Calculated properties

[r²SCAN] amorphous Ge20Ag18S62 (remark: a learned potential made the glass): static dielectric constant = 9.99
[r²SCAN with HSE06's shift] amorphous Si89Al11 oxynitride with 35% N (remark: a learned potential made the glass): calculated Tauc gap = 5.68 eV, refractive index at 633 nm = 1.687
[r²SCAN+rVV10] amorphous Ge37As22Se30S11 (remark: a learned potential made the glass): density = 4.429 g/cm³, Young's modulus = 27.9 GPa, mean coordination = 2.95, mean bond length = 2.426 Å, formation energy = -0.0888 eV/atom
[r²SCAN] a-Ta0.94Pb0.06O2.41 (remark: a learned potential made the glass): static dielectric constant = 18.3
[r²SCAN with HSE06's shift] amorphous Si67Y33 oxide (remark: a learned potential made the glass): calculated Tauc gap = 6.47 eV, refractive index at 633 nm = 1.663
[r²SCAN] a-Zn0.52Ge0.3Ga0.12Al0.06O1.39 (remark: a learned potential made the glass): static dielectric constant = 11.8
[r²SCAN] amorphous Nb50La29Hf21 oxide (remark: a learned potential made the glass): static dielectric constant = 21.8
[r²SCAN+rVV10] a-Ti0.62Bi0.3Ge0.08O1.85 (remark: a learned potential made the glass): density = 5.652 g/cm³, Young's modulus = 83.2 GPa, mean coordination of the cations = 5.56, mean bond length = 2.058 Å, formation energy = -2.66 eV/atom
[r²SCAN with HSE06's shift] a-Hf0.48Nb0.22La0.2Ba0.1O1.91 (remark: a learned potential made the glass): calculated Tauc gap = 4.81 eV, refractive index at 633 nm = 2.048
[r²SCAN with HSE06's shift] a-Zn0.58Ge0.23W0.19O1.61 (remark: a learned potential made the glass): calculated Tauc gap = 4.08 eV, refractive index at 633 nm = 1.934
[r²SCAN+rVV10] amorphous Zr45Ti30Pb20Hf5 oxide (remark: a learned potential made the glass): density = 5.914 g/cm³, Young's modulus = 103 GPa, mean coordination of the cations = 5.97, mean bond length = 2.155 Å, formation energy = -3.22 eV/atom
[r²SCAN] amorphous silicon zirconium oxynitride (Zr/(Si+Zr) = 0.16, N/(N+O) = 0.5) (remark: a learned potential made the glass): static dielectric constant = 8.57
[r²SCAN] a-Si0.56B0.38Ge0.06O1.81 (remark: a learned potential made the glass): static dielectric constant = 3.67
[r²SCAN] amorphous zirconium lanthanum hafnium oxynitride (La/(Zr+La+Hf) = 0.27, Hf/(Zr+La+Hf) = 0.23, N/(N+O) = 0.1) (remark: a learned potential made the glass): static dielectric constant = 25.3
[r²SCAN with HSE06's shift] a-Al0.5Y0.3Si0.2O1.6 (remark: a learned potential made the glass): calculated Tauc gap = 6.12 eV, refractive index at 633 nm = 1.725
[r²SCAN+rVV10] a-Ga0.36Si0.28W0.2Zn0.16O1.86 (remark: a learned potential made the glass): density = 4.516 g/cm³, Young's modulus = 60.0 GPa, mean coordination of the cations = 4.36, mean bond length = 1.813 Å, formation energy = -2.27 eV/atom